Calculated properties

Within PBEsol, the (110) surface of Co5Si [P4/mmm] (3.6 Å film) is found to have a DOS near E_F (about ±0.2 eV) of 0.965 states/eV per atom, a spin polarization P close to the Fermi level of -48.91 % and a largest atomic spin magnetic moment of 1.751 μB.
Within HISS, AlCa6Ga [I4/mmm] is found to have a DOS near E_F (about ±0.2 eV) of 0.545 states/eV per atom.
Within PBEsol, a (101)-oriented surface of BaIr2Sn2 [I4/mmm] (4.2 Å slab) is found to have a DOS near E_F (about ±0.2 eV) of 0.452 states/eV per atom.
GaIn3Mg4 [P4/mmm] was studied in HSE12, where its DOS near E_F (about ±0.2 eV) equals 0.305 states/eV per atom.